At the rev-vdW-DF2 level, the band of the bend of OH bonded to two Hf (the highest in wavenumber of 5 such; one mode per cell) at the reacting site before the step O-H* + O-HfCl3* → (O)2HfCl2* + HCl (earlier: HfCl4 binds at O-H and loses Cl as HCl) on hydroxylated m-HfO2(-111) with 2.3 terminal and 2.3 bridging OH groups per nm² (computational cell 1.3 nm² in area) (remark: such values missed their lab check in r2SCAN+rVV10) shows a band position (harmonic approximation) of 1081 cm⁻¹. At the PBEsol level, the band of the umbrella of CH3 bonded to Si (2 modes per cell) at the reacting site after the step O-H* + O-SiMe2(NMe2)* → (O)2SiMe2* + HNMe2 (earlier: SiMe2(NMe2)2 binds at O-H and loses NMe2 as HNMe2) on amorphous SiO2 surface with 4.1 OH groups per nm² (computational cell 1.5 nm² in area) (remark: such values missed their lab check in r2SCAN+rVV10; one small patch, and a learned potential made the glass; the product may have lower forms) shows an intensity-weighted mean harmonic frequency of 1218 cm⁻¹. At the rev-vdW-DF2 level, the band of the Si-Si stretch of SiH2 bonded to two Si (mixed with the Si-Si stretch of SiH3 bonded to Si; motion of the slab's own bonds; one mode per cell) at the reacting site after the step Si2H6(g) → Si2H5* + H* (at the two atoms of one dimer (bare Si and bare Si)) on otherwise H-terminated Si(001)-2×1 (computational cell 2.4 nm² in area) (remark: the product may have lower forms) shows a band position (harmonic approximation) of 457 cm⁻¹. At the PBEsol at r2SCAN's lattice level, a complex of interstitial hydrogen and substitutional titanium on the silicon site in beta-Si3N4 (P6_3/m, No. 176) (charge -2, Cs symmetry, local vibrational mode: the highest of 7) shows a harmonic frequency calculated in the 84-atom host supercell with one k-point of 1716 cm⁻¹. At the r2SCAN level, a complex of interstitial oxygen and substitutional sulfur on the carbon site in 4H-SiC (P6_3mc, No. 186) (4H polytype, charge 0, Cs symmetry, local vibrational mode: the highest of 2) (remark: the structure may be metastable in r2SCAN; may lie within the host's longitudinal optical band) shows a harmonic wavenumber ν̃ of 1001 cm⁻¹ and an ω_harm (¹⁶O→¹⁸O at defect O) of 986 cm⁻¹. At the RPBE at r2SCAN's lattice level, a complex of the oxygen self-interstitial and substitutional carbon on the aluminum site in sapphire (Al2O3) (charge +2, C1 symmetry, local vibrational mode: the 2nd highest of 5) (remark: its lab check passed, but had no case like this) shows a harmonic wavenumber ν̃ of 1074 cm⁻¹.